When an O atom (neighbours In at 2.03 Å (which has 5 O), In at 2.06 Å (6 O), In at 2.12 Å (6 O)) in amorphous In2O3 (defect-free, quenched sample 6, 1 eV broadening, energy scale calibrated to ZnO's measured peak) is calculated with r²SCAN with half a core hole (remark: not checked against measurements; a learned potential made the glass), the O K-edge absorption cross section at the 1st of 4 peaks is 0.86 Mb, the cross section at the 2nd of 4 maxima in the O K-edge NEXAFS is 0.74 Mb, the photoabsorption cross-section σ at the 3rd of 4 O K-edge peaks is 0.73 Mb and the σ_abs at the 4th of 4 O K-edge maxima is 0.77 Mb.
When an O atom (neighbours Ga at 1.85 Å (which has 5 O), Ga at 1.97 Å (5 O), Zn at 2.00 Å (5 O)) in Ga-Zn-O in the amorphous phase (Ga:Zn at. ratio 1:1) (melt-quench model no. 5, without defects, 1 eV smearing, energy calibration from the experimental ZnO peak position) is calculated with LAK with a full core hole on r²SCAN geometries (remark: not checked against measurements; a learned potential made the glass), the O K-edge absorption cross section at the 1st of 3 peaks is 0.95 Mb, the cross section at the 2nd of 3 maxima in the O K-edge NEXAFS is 0.73 Mb and the photoabsorption cross-section σ at the 3rd of 3 O K-edge peaks is 0.41 Mb.
We ran r²SCAN with a full core hole on an O atom (of a hydroxyl; neighbours Ga at 1.96 Å (which has 5 O), Ga at 2.05 Å (6 O), Ga at 2.14 Å (5 O); H at 0.992 Å; 0.99 Å from the defect) at interstitial H (charge +1; as a hydroxyl; nearest metals Ga at 2.4 Å, Ga at 2.4 Å, Ga at 2.5 Å, Ga at 2.5 Å and Ga at 2.6 Å) in a-Ga2O3 (1 eV broadening, energies calibrated against the measured ZnO peak) (remark: not checked against measurements; a learned potential made the glass) and found that its O K-edge absorption cross section at the 1st of 3 peaks is 1.29 Mb, its cross section at the 2nd of 3 maxima in the O K-edge NEXAFS is 1.10 Mb and its photoabsorption cross-section σ at the 3rd of 3 O K-edge peaks is 0.54 Mb.
When an O atom (neighbours Ga at 1.82 Å (which has 4 O), Ga at 1.89 Å (5 O), Zn at 2.09 Å (4 O)) in Ga-Zn-O in the amorphous phase (Ga:Zn at. ratio 2:1) (melt-quench model no. 3, without defects, 1 eV smearing, energy calibration from the experimental ZnO peak position) is calculated with LAK with a full core hole on r²SCAN geometries (remark: not checked against measurements; a learned potential made the glass), the O K-edge absorption cross section at the 1st of 3 peaks is 1.11 Mb, the cross section at the 2nd of 3 maxima in the O K-edge NEXAFS is 0.69 Mb and the photoabsorption cross-section σ at the 3rd of 3 O K-edge peaks is 0.50 Mb.
We ran LAK with a full core hole on r²SCAN geometries on an O atom (neighbours Ga at 1.83 Å (which has 4 O), Zn at 1.93 Å (4 O), Zn at 1.95 Å (4 O)) in low-density amorphous structure of InGaZnO4 at 5.24 grams per cubic centimetre (melt-quench model no. 8, without defects, 1 eV smearing, energy calibration from the experimental ZnO peak position) (remark: not checked against measurements; a learned potential made the glass) and found that its O K-edge absorption cross section at the 1st of 2 peaks is 1.18 Mb and its cross section at the 2nd of 2 maxima in the O K-edge NEXAFS is 0.47 Mb.
We ran r²SCAN with half a core hole on an O atom (of a hydroxyl; neighbours Zn at 2.02 Å (which has 4 O), In at 2.18 Å (6 O), In at 2.37 Å (6 O); H at 0.992 Å; 0.99 Å from the defect) at interstitial H (charge +1; as a hydroxyl; nearest metals Zn at 2.4 Å, In at 2.6 Å, In at 2.7 Å, In at 3.0 Å and In at 3.1 Å) in In-Zn-O in the amorphous phase (In:Zn at. ratio 5:1) (1 eV broadening, energies calibrated against the measured ZnO peak) (remark: not checked against measurements; a learned potential made the glass) and found that its O K-edge absorption cross section at the 1st of 2 peaks is 0.73 Mb and its cross section at the 2nd of 2 maxima in the O K-edge NEXAFS is 1.46 Mb.
We ran r²SCAN with half a core hole on an O atom (of a hydroxyl; neighbours Ga at 2.08 Å (which has 5 O), Ga at 2.10 Å (5 O), Ga at 2.14 Å (5 O); H at 0.970 Å; 0.97 Å from the defect) at interstitial H (charge +1; as a hydroxyl; nearest metals Ga at 2.5 Å, Ga at 2.5 Å, Zn at 2.5 Å, Zn at 2.5 Å and Ga at 2.6 Å) in Ga-Zn-O in the amorphous phase (Ga:Zn at. ratio 5:1) (1 eV broadening, energies calibrated against the measured ZnO peak) (remark: not checked against measurements; a learned potential made the glass; includes a lasting rearrangement of the glass) and found that its O K-edge absorption cross section at the 1st of 3 peaks is 1.38 Mb, its cross section at the 2nd of 3 maxima in the O K-edge NEXAFS is 0.94 Mb and its photoabsorption cross-section σ at the 3rd of 3 O K-edge peaks is 0.65 Mb.
We ran r²SCAN with a full core hole on an O atom (neighbours Ga at 1.82 Å (which has 4 O), In at 2.15 Å (6 O), In at 2.16 Å (6 O), In at 2.56 Å (6 O)) in In-Ga-O in the amorphous phase (In:Ga at. ratio 2:1) (melt-quench model no. 5, without defects, 1 eV smearing, energy calibration from the experimental ZnO peak position) (remark: not checked against measurements; a learned potential made the glass) and found that its O K-edge absorption cross section at the 1st of 3 peaks is 1.09 Mb, its cross section at the 2nd of 3 maxima in the O K-edge NEXAFS is 0.69 Mb and its photoabsorption cross-section σ at the 3rd of 3 O K-edge peaks is 0.86 Mb.
When an O atom (of a hydroxyl; neighbours Ga at 1.89 Å (which has 4 O), Zn at 1.96 Å (4 O); H at 0.988 Å; 0.99 Å from the defect) at interstitial H (charge +1; as a hydroxyl; nearest metals Ga at 2.3 Å, Zn at 2.6 Å, Ga at 2.7 Å, Zn at 2.9 Å and Zn at 3.1 Å) in Ga-Zn-O in the amorphous phase (Ga:Zn at. ratio 1:5) (1 eV broadening, energies calibrated against the measured ZnO peak) is calculated with r²SCAN with half a core hole (remark: not checked against measurements; a learned potential made the glass), the O K-edge absorption cross section at the 1st of 2 peaks is 1.73 Mb and the cross section at the 2nd of 2 maxima in the O K-edge NEXAFS is 0.46 Mb.
We ran r²SCAN with half a core hole on an O atom (neighbours In at 2.12 Å (which has 5 O), In at 2.15 Å (5 O), In at 2.21 Å (5 O), In at 2.58 Å (7 O)) in In-Ga-O in the amorphous phase (In:Ga at. ratio 3:1) (melt-quench model no. 5, without defects, 1 eV smearing, energy calibration from the experimental ZnO peak position) (remark: not checked against measurements; a learned potential made the glass) and found that its O K-edge absorption cross section at the 1st of 3 peaks is 1.10 Mb, its cross section at the 2nd of 3 maxima in the O K-edge NEXAFS is 1.02 Mb and its photoabsorption cross-section σ at the 3rd of 3 O K-edge peaks is 0.51 Mb.
When an O atom (neighbours Ga at 1.85 Å (which has 4 O), Zn at 1.90 Å (4 O), Zn at 1.91 Å (4 O)) in amorphous In-Ga-Zn oxide (In:Ga:Zn = 1:3:2) (defect-free, quenched sample 6, 1 eV broadening, energy scale calibrated to ZnO's measured peak) is calculated with r²SCAN with a full core hole (remark: not checked against measurements; a learned potential made the glass), the O K-edge absorption cross section at the 1st of 4 peaks is 1.27 Mb, the cross section at the 2nd of 4 maxima in the O K-edge NEXAFS is 0.71 Mb, the photoabsorption cross-section σ at the 3rd of 4 O K-edge peaks is 0.41 Mb and the σ_abs at the 4th of 4 O K-edge maxima is 0.48 Mb.
When an O atom (neighbours Ga at 1.81 Å (which has 4 O), In at 2.15 Å (6 O), In at 2.15 Å (6 O)) in amorphous In-Ga oxide (In:Ga = 1:5) (defect-free, quenched sample 5, 1 eV broadening, energy scale calibrated to ZnO's measured peak) is calculated with r²SCAN with half a core hole (remark: not checked against measurements; a learned potential made the glass), the O K-edge absorption cross section at the 1st of 3 peaks is 1.01 Mb, the cross section at the 2nd of 3 maxima in the O K-edge NEXAFS is 0.95 Mb and the photoabsorption cross-section σ at the 3rd of 3 O K-edge peaks is 1.15 Mb.
We ran r²SCAN with a full core hole on an O atom (neighbours Zn at 1.94 Å (which has 4 O), Zn at 2.05 Å (4 O), In at 2.16 Å (6 O), In at 2.33 Å (6 O)) in In-Zn-O in the amorphous phase (In:Zn at. ratio 2:1) (melt-quench model no. 1, without defects, 1 eV smearing, energy calibration from the experimental ZnO peak position) (remark: not checked against measurements; a learned potential made the glass) and found that its O K-edge XANES peak cross-section (only peak) is 1.06 Mb.
When an O atom (neighbours Zn at 2.00 Å (which has 4 O), In at 2.12 Å (5 O), In at 2.20 Å (4 O), Zn at 2.27 Å (5 O); 2.88 Å from the defect) at an O vacancy (charge 0; the missing O was bonded to 3 In and 1 Zn; nearest metals Zn at 1.9 Å, In at 1.9 Å, In at 2.1 Å, In at 2.3 Å and Ga at 3.3 Å) in amorphous In-Ga-Zn-O (In:Ga:Zn = 2:1:3) (1 eV broadening, energies calibrated against the measured ZnO peak) is calculated with r²SCAN with a full core hole (remark: not checked against measurements; a learned potential made the glass), the O K-edge absorption cross section at the 1st of 5 peaks is 0.53 Mb, the cross section at the 2nd of 5 maxima in the O K-edge NEXAFS is 0.73 Mb, the photoabsorption cross-section σ at the 3rd of 5 O K-edge peaks is 0.88 Mb, the σ_abs at the 4th of 5 O K-edge maxima is 0.81 Mb and the σ_abs at the 5th of 5 O K-edge maxima is 0.33 Mb.
We ran LAK with a full core hole on r²SCAN geometries on an O atom (neighbours Ga at 1.85 Å (which has 4 O), Ga at 1.92 Å (4 O), Zn at 1.96 Å (4 O); 2.76 Å from the defect) at an O vacancy (charge 0; the missing O was bonded to 2 Ga and 1 Zn; nearest metals Zn at 1.5 Å, Ga at 1.9 Å, Ga at 2.4 Å, Zn at 3.2 Å and Zn at 3.4 Å) in Ga-Zn-O in the amorphous phase (Ga:Zn at. ratio 1:2) (1 eV broadening, energies calibrated against the measured ZnO peak) (remark: not checked against measurements; a learned potential made the glass) and found that its O K-edge absorption cross section at the 1st of 3 peaks is 1.10 Mb, its cross section at the 2nd of 3 maxima in the O K-edge NEXAFS is 0.79 Mb and its photoabsorption cross-section σ at the 3rd of 3 O K-edge peaks is 0.46 Mb.
When an O atom (neighbours Ga at 1.82 Å (which has 4 O), Ga at 1.88 Å (4 O), Zn at 2.03 Å (5 O); 3.13 Å from the defect) at an O vacancy (charge 0; the missing O was bonded to 2 Ga and 1 Zn; nearest metals Ga at 1.6 Å, Ga at 1.9 Å, Zn at 2.6 Å, Ga at 3.0 Å and Ga at 3.1 Å) in amorphous In-Ga-Zn-O (In:Ga:Zn = 1:2:1) (1 eV broadening, energies calibrated against the measured ZnO peak) is calculated with r²SCAN with a full core hole (remark: not checked against measurements; a learned potential made the glass), the O K-edge absorption cross section at the 1st of 2 peaks is 0.90 Mb and the cross section at the 2nd of 2 maxima in the O K-edge NEXAFS is 0.93 Mb.